Calculated properties

Formula	Space group	Theory	Heat of formation [eV/atom]
Sb2ScAlO6	R3m	GGA-PBEsol	-2.27
RhSn2	Fm-3m	GGA-PBEsol	-0.45
EuGe2	I4/mmm	HSE	-0.18
CdSnSTe	Cm	GGA-PBEsol	-0.32